Simulation summary

crystal & space group & functional & conduction-band effective mass [mₑ] \\
\hline
trigonal Cs2LuO4Tm & P-3m1, trigonal & r²SCAN & 0.46 \\
monoclinic Ac2MoO6Y & P21/c, monoclinic & r2SCAN+U & 2.10 \\
rhombohedral Br2Zr & R3m, rhombohedral & r2SCAN+rVV10 & 0.69 \\
cubic Cs2I6IrTl & Fm-3m, cubic & r2SCAN+rVV10 & 0.38 \\